Simulation summary

S1 Zn1 (space group P63/mmc); HSE; theoretical E_gap 3.03 eV; vs measured: S1 Zn1 (phase not stated): band gap = 3.67 eV (bulk)
Cr2 Hf1 N5 Ti2 (space group R3m); r²SCAN; electronic density of states near the Fermi level (within about 0.2 eV) 0.287 states/eV per atom; spin polarization P close to the Fermi level -25.79 %; largest atomic spin magnetic moment 2.411 Bohr magnetons
Ba1 Ga2 Ge1 O6 (space group R-3); r²SCAN; enthalpy of formation -2.29 eV per atom
Ag2 Au1 Co1 In2 (space group P3m1); r²SCAN; electronic density of states near the Fermi level (within about 0.2 eV) 0.281 states/eV per atom; spin polarization P close to the Fermi level -14.53 %; largest atomic spin magnetic moment 1.890 Bohr magnetons